Task: estimate the r2SCAN-D4/SMD//B3LYP-D4 with no outer waters and a literature proton hydration energy result for the aqueous equilibrium [Sn(OH)4(H2O)2] + Cl⁻ + H⁺ ⇌ [SnCl(OH)3(H2O)2] + H2O (remark: not checked against measurements, and ωB97M-V/SMD's mean absolute error on binding constants is 8.1 log units).
Answer: log10 of the equilibrium constant at 25 °C 11.8

Q: What does ωB97M-V/C-PCM//B3LYP-D4 with no outer waters give for the aqueous equilibrium [VOF3(HF)(H2O)] + HF ⇌ [VF5(H2O)] + H2O (remark: not checked against measurements, and ωB97M-V/SMD's mean absolute error on binding constants is 8.1 log units)?
A: The log10 of the equilibrium constant at 25 °C is -14.8.

Task: estimate the ωB97M-V/SMD//B3LYP-D4 with 12 explicit outer waters result for Zr(OH)4(H2O)2 + C2H5NO2 = Zr(C2H4NO2)(OH)3(H2O) + 2 H2O (aqueous) (ligand, in any protonation state: acetohydroxamate) (remark: not checked against measurements, and ωB97M-V/SMD's mean absolute error on binding constants is 1.8 log units).
Answer: log10 of the equilibrium constant at 25 °C 7.5 and standard Gibbs energy of reaction at 25 °C -42.9 kJ/mol

Q: What does r2SCAN-D4/SMD//B3LYP-D4 with no outer waters give for the conversion of [MoO2(OH)2(H2O)] to [MoO2(C2H3O3)(OH)(H2O)] in water with uptake of C2H4O3 and release of H2O (ligand, in any protonation state: glycolate) (remark: not checked against measurements, and ωB97M-V/SMD's mean absolute error on binding constants is 8.1 log units)?
A: The log10 of the equilibrium constant at 25 °C is 1.6.

Task: estimate the DLPNO-CCSD(T)/CBS//B3LYP-D4 plus ωB97M-V/SMD solvation with no outer waters result for the conversion of [HfF3(OH)(H2O)2] to [HfF4(H2O)2] in water with uptake of HF and release of H2O (remark: not checked against measurements, and ωB97M-V/SMD's mean absolute error on binding constants is 8.1 log units).
Answer: log10 of the equilibrium constant at 25 °C 10.4

Q: What does r2SCAN-D4/SMD//B3LYP-D4 with 12 explicit outer waters give for the aqueous equilibrium [VO(OH)3] + H2O2 ⇌ [VO(O2)(OH)(H2O)2] (ligand, in any protonation state: peroxide) (remark: not checked against measurements, and ωB97M-V/SMD's mean absolute error on binding constants is 1.8 log units)?
A: The log10 of the equilibrium constant at 25 °C is 5.3.

Task: estimate the PBE0-D3(BJ)/SMD//B3LYP-D4 with no outer waters and a literature proton hydration energy result for the aqueous equilibrium [GeCl2(OH)2(H2O)] + Cl⁻ + H⁺ ⇌ [GeCl3(OH)] + 2 H2O (remark: not checked against measurements, and ωB97M-V/SMD's mean absolute error on binding constants is 8.1 log units).
Answer: log10 of the equilibrium constant at 25 °C 8.1

Task: estimate the PBE0-D3(BJ)/SMD//B3LYP-D4 with no outer waters result for Ti(OH)4(H2O)2 + C6H5NO2 = Ti(C6H4NO2)(OH)3(H2O) + 2 H2O (aqueous) (ligand, in any protonation state: picolinate) (remark: not checked against measurements, and ωB97M-V/SMD's mean absolute error on binding constants is 8.1 log units).
Answer: log10 of the equilibrium constant at 25 °C 10.5

Q: What does ωB97M-V/C-PCM//B3LYP-D4 with no outer waters and a literature proton hydration energy give for ligand substitution in aqueous medium ([Sn(OH)4(H2O)2] + H⁺ + HSO4⁻ ⇄ [Sn(SO4)(OH)2(H2O)3] + H2O) (ligand, in any protonation state: sulfate) (remark: not checked against measurements, and ωB97M-V/SMD's mean absolute error on binding constants is 8.1 log units)?
A: The log10 of the equilibrium constant at 25 °C is 2.1.

Q: What does PBE0-D3(BJ)/SMD//B3LYP-D4 with 12 explicit outer waters give for the conversion of [VO(O2)(OH)(H2O)2] to [VO(HO2)(O2)(H2O)2] in water with uptake of H2O2 and release of H2O (ligand, in any protonation state: peroxide) (remark: not checked against measurements, and ωB97M-V/SMD's mean absolute error on binding constants is 1.8 log units; a species may have a lower form)?
A: The log10 of the equilibrium constant at 25 °C is 5.6.

Q: What does PBE0-D3(BJ)/SMD//B3LYP-D4 with no outer waters give for the conversion of [Ti(OH)4(H2O)2] to [TiF(OH)3(H2O)2] in water with uptake of HF and release of H2O (remark: not checked against measurements, and ωB97M-V/SMD's mean absolute error on binding constants is 8.1 log units)?
A: The log10 of the equilibrium constant at 25 °C is 11.3.

Q: What does PBE0-D3(BJ)/SMD//B3LYP-D4 with 12 explicit outer waters give for the aqueous ligand substitution [Ti(OH)4(H2O)2] + H⁺ + Cl⁻ → [TiCl(OH)3(H2O)2] + H2O (remark: not checked against measurements, and ωB97M-V/SMD's mean absolute error on binding constants is 1.8 log units)?
A: The log10 of the equilibrium constant at 25 °C is 1.7.

Q: What does PBE0-D3(BJ)/SMD//B3LYP-D4 with 12 explicit outer waters give for the solution-phase exchange [NbOF4(H2O)]⁻ + HF ⇄ [NbF5(OH)]⁻ + H2O (solvent: water) (remark: not checked against measurements, and ωB97M-V/SMD's mean absolute error on binding constants is 1.8 log units)?
A: The log10 of the equilibrium constant at 25 °C is -1.6.

Q: What does r2SCAN-D4/SMD//B3LYP-D4 with no outer waters give for the conversion of [GeF2(OH)2(H2O)2] to [GeF3(OH)(H2O)2] in water with uptake of HF and release of H2O (remark: not checked against measurements, and ωB97M-V/SMD's mean absolute error on binding constants is 8.1 log units)?
A: The log10 of the equilibrium constant at 25 °C is 6.9.

Q: What does LC-ωPBE-D3(BJ)/SMD//B3LYP-D4 with no outer waters give for [TiO(H2O)5]²⁺ + C3H4O4 ⇌ [TiO(C3H4O4)(H2O)4]²⁺ + H2O in water (ligand, in any protonation state: malonate) (remark: not checked against measurements, and ωB97M-V/SMD's mean absolute error on binding constants is 8.1 log units)?
A: The log10 of the equilibrium constant at 25 °C is -2.2.

Task: estimate the ωB97M-V/SMD//B3LYP-D4 with no outer waters result for the aqueous equilibrium [NbO(OH)4(H2O)]⁻ + C2H5NO2 ⇌ [NbO(C2H4NO2)(OH)3]⁻ + 2 H2O (ligand, in any protonation state: glycinate) (remark: not checked against measurements, and ωB97M-V/SMD's mean absolute error on binding constants is 8.1 log units).
Answer: log10 of the equilibrium constant at 25 °C 6.4 and standard Gibbs energy of reaction at 25 °C -36.6 kJ/mol